r2SCAN+rVV10 run on Ca4Zn2Te3(01-12) surface (space group #164) finished: specific surface energy = 0.61 J m-2
r2SCAN run on WP (space group I41md), (103) surface finished: specific surface energy = 1.83 J m-2
r2SCAN+rVV10 run on CsRbKSb (space group F-43m), (100) surface finished: specific surface energy = 0.39 J m-2
r2SCAN run on K4ZnSeS2 (space group P-1), (011) surface finished: specific surface energy = 0.28 J m-2
r2SCAN+rVV10 run on Se2S(201) surface (space group #5) finished: specific surface energy = 0.24 J m-2
r2SCAN run on GaAlF6 (space group R32), (11-20) surface finished: specific surface energy = 0.98 J m-2
r2SCAN run on Ti2TaB4 (space group Imm2), (001) surface finished: specific surface energy = 3.28 J m-2
r2SCAN run on LuYNiRh(110) surface (space group #216), non-spin-polarized finished: specific surface energy = 1.30 J m-2